Calculated properties

| Crystal | Space group | Functional | Remark | Result | measured |
|---|---|---|---|---|---|
| CrCuO₆Te | P4₂nm | HSE | without scattering by spins | lattice thermal conductivity along a at 300 K by the Boltzmann equation in HSE06 26.82 W/(m K); lattice thermal conductivity along b at 300 K by the Boltzmann equation in HSE06 26.82 W/(m K); lattice thermal conductivity along c at 300 K by the Boltzmann equation in HSE06 33.84 W/(m K); mean lattice thermal conductivity with one isotope of each element at 300 K by the Boltzmann equation in HSE06 30.12 W/(m K); lattice thermal conductivity in its best direction at 300 K by the Boltzmann equation in HSE06 33.84 W/(m K) | - |
| AlInP₂ | P-4m2 | HSE | - | lattice thermal conductivity along a at 300 K by the Boltzmann equation in HSE06 44.04 W/(m K); lattice thermal conductivity along b at 300 K by the Boltzmann equation in HSE06 44.04 W/(m K); lattice thermal conductivity along c at 300 K by the Boltzmann equation in HSE06 30.33 W/(m K); free path beyond which half of the heat is carried at 300 K by the Boltzmann equation in HSE06 347.1 nm; mean lattice thermal conductivity with one isotope of each element at 300 K by the Boltzmann equation in HSE06 39.58 W/(m K); share of the heat-carrying phonons' scattering that is by four-phonon collisions at 300 K by the Boltzmann equation in HSE06 7.5 % | - |
| CuInSTe | I2₁2₁2₁ | HSE | - | lattice thermal conductivity along a at 300 K by the Boltzmann equation in HSE06 4.95 W/(m K); lattice thermal conductivity along b at 300 K by the Boltzmann equation in HSE06 4.60 W/(m K); lattice thermal conductivity along c at 300 K by the Boltzmann equation in HSE06 4.24 W/(m K); free path beyond which half of the heat is carried at 300 K by the Boltzmann equation in HSE06 92.0 nm; mean lattice thermal conductivity with one isotope of each element at 300 K by the Boltzmann equation in HSE06 4.63 W/(m K); share of the heat-carrying phonons' scattering that is by four-phonon collisions at 300 K by the Boltzmann equation in HSE06 16.1 % | - |
| InMg₂O₆Sb | R3 | HSE | - | lattice thermal conductivity along a at 300 K by the Boltzmann equation in HSE06 10.31 W/(m K); lattice thermal conductivity along b at 300 K by the Boltzmann equation in HSE06 10.31 W/(m K); lattice thermal conductivity along c at 300 K by the Boltzmann equation in HSE06 11.29 W/(m K); free path beyond which half of the heat is carried at 300 K by the Boltzmann equation in HSE06 73.3 nm; mean lattice thermal conductivity with one isotope of each element at 300 K by the Boltzmann equation in HSE06 10.69 W/(m K); share of the heat-carrying phonons' scattering that is by four-phonon collisions at 300 K by the Boltzmann equation in HSE06 3.5 % | - |
| PSY | Pnma | HSE | - | lattice thermal conductivity along a at 300 K by the Boltzmann equation in HSE06 7.45 W/(m K); lattice thermal conductivity along b at 300 K by the Boltzmann equation in HSE06 9.38 W/(m K); lattice thermal conductivity along c at 300 K by the Boltzmann equation in HSE06 3.88 W/(m K); free path beyond which half of the heat is carried at 300 K by the Boltzmann equation in HSE06 26.7 nm; mean lattice thermal conductivity with one isotope of each element at 300 K by the Boltzmann equation in HSE06 6.94 W/(m K); share of the heat-carrying phonons' scattering that is by four-phonon collisions at 300 K by the Boltzmann equation in HSE06 4.6 % | - |
| HgMgTe₂ | R3m | HSE | - | lattice thermal conductivity along a at 300 K by the Boltzmann equation in HSE06 2.79 W/(m K); lattice thermal conductivity along b at 300 K by the Boltzmann equation in HSE06 2.79 W/(m K); lattice thermal conductivity along c at 300 K by the Boltzmann equation in HSE06 2.01 W/(m K); free path beyond which half of the heat is carried at 300 K by the Boltzmann equation in HSE06 58.1 nm; mean lattice thermal conductivity with one isotope of each element at 300 K by the Boltzmann equation in HSE06 2.55 W/(m K); share of the heat-carrying phonons' scattering that is by four-phonon collisions at 300 K by the Boltzmann equation in HSE06 28.2 % | - |
| scandium zirconate | P-1 | HSE | - | lattice thermal conductivity along a at 300 K by the Boltzmann equation in HSE06 3.24 W/(m K); lattice thermal conductivity along b at 300 K by the Boltzmann equation in HSE06 3.52 W/(m K); lattice thermal conductivity along c at 300 K by the Boltzmann equation in HSE06 3.35 W/(m K); free path beyond which half of the heat is carried at 300 K by the Boltzmann equation in HSE06 39.4 nm; mean lattice thermal conductivity with one isotope of each element at 300 K by the Boltzmann equation in HSE06 3.45 W/(m K); share of the heat-carrying phonons' scattering that is by four-phonon collisions at 300 K by the Boltzmann equation in HSE06 14.5 % | - |
| orthorhombic calcium titanate | - | HSE | - | lattice thermal conductivity along a at 300 K by the Boltzmann equation in HSE06 3.19 W/(m K); lattice thermal conductivity along b at 300 K by the Boltzmann equation in HSE06 2.91 W/(m K); lattice thermal conductivity along c at 300 K by the Boltzmann equation in HSE06 2.93 W/(m K); free path beyond which half of the heat is carried at 300 K by the Boltzmann equation in HSE06 1.2 nm; mean lattice thermal conductivity with one isotope of each element at 300 K by the Boltzmann equation in HSE06 3.03 W/(m K); share of the heat-carrying phonons' scattering that is by four-phonon collisions at 300 K by the Boltzmann equation in HSE06 21.5 % | thermal conductivity 0.0439 W/(cm K) (335.2 K), thermal conductivity 4.7 W/(m K) (ceramic, 298 K, 2.2% porosity) |